Within r2SCAN+rVV10, Ag$_{16}$Cd$_{7}$Ge$_{8}$TaTe$_{8}$Se$_{24}$ (space group Cm, No. 8) is found to have a heat of formation of -0.26 eV/atom.
Within r2SCAN meta-GGA, Na$_{5}$Hf$_{2}$F$_{13}$ (sodium hafnium fluoride) (space group C2/m, No. 12) is found to have a heat of formation of -3.61 eV/atom.